First-principles data

Compound	Space group	Method	Electron work function [eV]
(10-1) monoclinic Se3Ta surface	P2_1/m, monoclinic	r²SCAN+D4	5.19
(3-1-21) rhombohedral Cd6InLi12 surface	R-3, rhombohedral	r2SCAN meta-GGA	3.04